Simulation summary

## cubic francium europium fluoride (FrEuF3) (Pm-3m, No. 221)
r²SCAN results
ε2^inter(0.5 eV): 0.07
ε2^inter(0.75 eV): 0.06
ε2^inter(1 eV): 0.07
ε2^inter(1.25 eV): 0.08
ε2^inter(1.5 eV): 0.10
ε2^inter(2 eV): 0.76

## orthorhombic intermetallic CaYRh2Ga (Imm2, No. 44)
r²SCAN results
ε2^inter(0.5 eV): 62
ε2^inter(0.75 eV): 45
ε2^inter(1 eV): 27
ε2^inter(1.25 eV): 19
ε2^inter(1.5 eV): 16
ε2^inter(2 eV): 13

## cubic intermetallic MnPdZnGa (F-43m, No. 216)
r²SCAN results
ε2^inter(3 eV): 11
ε2^inter(5 eV): 9.8

## orthorhombic strontium platinum silicide (Sr4Pt3Si) (Pmm2, No. 25)
r²SCAN results
ε2^inter(3 eV): 7.7
ε2^inter(5 eV): 4.6

## tetragonal hafnium copper silicide (HfCuSi2) (P4/nmm, No. 129)
r²SCAN results
ε2^inter(0.5 eV): 36
ε2^inter(0.75 eV): 22
ε2^inter(1 eV): 21
ε2^inter(1.25 eV): 22
ε2^inter(1.5 eV): 28
ε2^inter(2 eV): 21

## Pt3Al2 (P-3m1)
r²SCAN results
ε2^inter(3 eV): 10
ε2^inter(5 eV): 5.9

## orthorhombic intermetallic ZrGaSn (Cmcm, No. 63)
r²SCAN results
ε2^inter(3 eV): 19
ε2^inter(5 eV): 11

## Zn4In (Cmcm)
r²SCAN results
ε2^inter(0.5 eV): 164
ε2^inter(0.75 eV): 63
ε2^inter(1 eV): 51
ε2^inter(1.25 eV): 52
ε2^inter(1.5 eV): 38
ε2^inter(2 eV): 25

## hexagonal intermetallic La3NiPt2Zn3 (P-62m, No. 189)
r²SCAN results
ε2^inter(0.5 eV): 88
ε2^inter(0.75 eV): 53
ε2^inter(1 eV): 35
ε2^inter(1.25 eV): 29
ε2^inter(1.5 eV): 23
ε2^inter(2 eV): 14

## tetragonal intermetallic FeRu2Al3 (P4/mmm, No. 123)
r²SCAN results
ε2^inter(0.5 eV): 39
ε2^inter(0.75 eV): 33
ε2^inter(1 eV): 32
ε2^inter(1.25 eV): 23
ε2^inter(1.5 eV): 19
ε2^inter(2 eV): 17

## C14 Laves phase Fe2Nb
r²SCAN results
ε2^inter(3 eV): 16
ε2^inter(5 eV): 10

## tetragonal intermetallic TaRh2Pd (P4/mmm, No. 123)
r²SCAN results
ε2^inter(0.5 eV): 19
ε2^inter(0.75 eV): 33
ε2^inter(1 eV): 26
ε2^inter(1.25 eV): 32
ε2^inter(1.5 eV): 31
ε2^inter(2 eV): 41

## orthorhombic titanium tantalum silicide (TiTa2Si) (Cmcm, No. 63)
r²SCAN results
ε2^inter(0.5 eV): 63
ε2^inter(0.75 eV): 43
ε2^inter(1 eV): 37
ε2^inter(1.25 eV): 35
ε2^inter(1.5 eV): 31
ε2^inter(2 eV): 23

## tetragonal tin antimonide (Sn3Sb) (P4/mmm, No. 123)
r²SCAN+rVV10 results
ε2^inter(0.5 eV): 135
ε2^inter(0.75 eV): 69
ε2^inter(1 eV): 77
ε2^inter(1.25 eV): 44
ε2^inter(1.5 eV): 29
ε2^inter(2 eV): 13

## monoclinic SnLa4As2Te (P2/m, No. 10)
r²SCAN+rVV10 results
ε2^inter(3 eV): 8.3
ε2^inter(5 eV): 8.2

## monoclinic intermetallic Sc8Ni2Ru (C2/m, No. 12)
r²SCAN results
ε2^inter(3 eV): 16
ε2^inter(5 eV): 6.1

## tetragonal titanium molybdenum carbide (Ti3MoC4) (I4/mmm, No. 139)
r²SCAN results
ε2^inter(3 eV): 21
ε2^inter(5 eV): 12

## Pt2TaAl (P4/mmm)
r²SCAN results
ε2^inter(0.5 eV): 51
ε2^inter(0.75 eV): 33
ε2^inter(1 eV): 30
ε2^inter(1.25 eV): 27
ε2^inter(1.5 eV): 21
ε2^inter(2 eV): 12

## tetragonal intermetallic MgAg2Zn2 (P4/mbm, No. 127)
r²SCAN results
ε2^inter(0.5 eV): 44
ε2^inter(0.75 eV): 60
ε2^inter(1 eV): 73
ε2^inter(1.25 eV): 41
ε2^inter(1.5 eV): 29
ε2^inter(2 eV): 30

## orthorhombic intermetallic AgZn5 (Amm2, No. 38)
r²SCAN results
ε2^inter(3 eV): 14
ε2^inter(5 eV): 2.0

## orthorhombic Y3CTe2 (Immm, No. 71)
r²SCAN+rVV10 results
ε2^inter(3 eV): 8.6
ε2^inter(5 eV): 8.8

## monoclinic ordered LaSb0.5As0.25P0.25 (P2/m, No. 10)
r²SCAN+rVV10 results
ε2^inter(3 eV): 10
ε2^inter(5 eV): 7.9

## monoclinic intermetallic La3Au2Sn2 (C2/m, No. 12)
r²SCAN results
ε2^inter(0.5 eV): 48
ε2^inter(0.75 eV): 38
ε2^inter(1 eV): 26
ε2^inter(1.25 eV): 19
ε2^inter(1.5 eV): 19
ε2^inter(2 eV): 14

## La3CuAu3 (Imm2)
r²SCAN results
ε2^inter(3 eV): 7.4
ε2^inter(5 eV): 6.6